Simulation summary

rhombohedral NiRh3Ca2 in R-3m, no. 166, Pt replacing Ni (Pt_Ni), 1 in every 4 substituted
functional: MACE-MPA-0 (machine-learned potential)
ΔE_sub: -1.14 eV

trigonal Al3InSc2N6 in P-3m1, no. 164, Ge replacing Al (Ge_Al) (site 2 of 2), 1 in every 12 substituted
functional: DFT-r2SCAN
lattice constant a: 3.047 Å
c-axis lattice parameter: 14.99 Å
average distance from the impurity site to the 6 nearest atoms: 2.077 Å
volume change per atom: 0.258 %

orthorhombic PtHfSi in Pnma, no. 62, As replacing Si (As_Si), 1 in every 8 substituted
functional: optB88-vdW
remark: doubtful: it includes the strain energy of another functional's geometry
ΔE_sub: 0.80 eV

orthorhombic Al8RhIr2(001) in Immm, no. 71, 17.1 Å thick
functional: r2SCAN+SOC
workfunction: 4.69 eV

rhombohedral PbAgNa2Cl6 in R3, no. 146, neutral missing Cl atom (v_Cl) (site 2 of 2), 30 atoms per supercell, pure elements as reference
functional: DFT-HSE06
remark: doubtful: it includes the strain energy of another functional's geometry
defect formation energy: 0.18 eV

orthorhombic Ni5Pt3 in Cmmm, no. 65, Pd replacing Pt (Pd_Pt) (next to 8 Ni and 4 Pt), 1 in every 12 substituted
functional: N12
average DOS within approximately ±0.4 eV of the Fermi level: 1.583 states/eV per atom
spin polarisation near the Fermi level: -40.46 %
total spin magnetic moment of the cell: 15.76 Bohr magnetons
maximum local spin moment: 0.644 Bohr magnetons

orthorhombic CuSc3(010) in Immm, no. 71, 4.8 Å thick
functional: DFT (LDA)
workfunction: 3.45 eV

rhombohedral NiPtF2(11-20) in R-3m, no. 166, 7.0 Å thick
functional: DFT-r2SCAN
E_surf: 0.83 J/m2

orthorhombic VScSb in Pnma, no. 62
functional: DFT-PBEsol
average volume per atom: 18.9 Å³/atom

tetragonal Mg2Ca6Ba in P4/mmm, no. 123
functional: r2SCAN+SOC
average DOS within approximately ±0.4 eV of the Fermi level: 1.095 states/eV per atom

orthorhombic Al2CuNi2Ti in Amm2, no. 38
functional: DFT-PBEsol
average DOS within approximately ±0.2 eV of the Fermi level: 0.673 states/eV per atom
GH: 59.65 GPa
VRH Young's modulus: 159.2 GPa
νH: 0.334
polycrystalline longitudinal sound velocity: 6.196 km/s
transverse wave speed cT in a polycrystalline solid: 3.092 km/s

monoclinic SnInI3 in C2/m, no. 12
functional: HISS+SOC
calculated energy band gap: 2.13 eV

tetragonal PdVNb6(100) in I4/mmm, no. 139, 4.6 Å thick
functional: DFT-HSE06
workfunction: 4.25 eV

hexagonal IrScY(10-10) in P-62m, no. 189, 18.3 Å thick
functional: DFT-HSE06
calculated energy band gap: 0.00 eV

Zr2ZnAl, (010) film, about 8 Å thick (on the ordered crystal's own axes), with Sn for the outermost Al
functional: optB88-vdW
calculated energy band gap: 0.00 eV

Ir4AlIn2Sn3 in P2/m
functional: DFT-HSE06
average volume per atom: 18.6 Å³/atom